formula; system; method; remark; result
slab model of the monoclinic Hf0.5Zr0.5O2 (010) surface (P21/c, free-standing, 6 cation layers); alternating Hf and Zr planes, 1 O per surface per 27 Å² cell replaced by 2 Cl each; r2SCAN+rVV10; not checked against measurements; "mean bond length of O bound to 4 cations (at the face with the lower vacuum level) 2.21 Å; mean Bader charge of O bound to 4 cations (at the face with the lower vacuum level) -1.35 e"
polar o-phase (Pca21) HfO2 (111) film with 3 layers of metal ions and vacuum on both sides; polar direction c, 45 Å² surface cell with 1 F⁻ attached to the positive face and 1 O exchanged for F on the negative face; r2SCAN+rVV10; not checked against measurements; "mean bond length of O bound to 4 cations (at the polarization's negative face) 2.17 Å; mean Bader charge of O bound to 4 cations (at the polarization's negative face) -1.33 e"